Computed values

Compound, Space group, Case, Method, Minimum Si-Cu distance [Å], Displacement of Si from the ideal lattice site [Å]
Cu, Fm-3m, "substitutional Al-Si pair (both on Cu sites), supercell of 108 sites, pair distance 3.61 Å, ideal sites 3.57 Å apart, 4 shared host neighbours", DFT (r2SCAN), 2.51, 0.02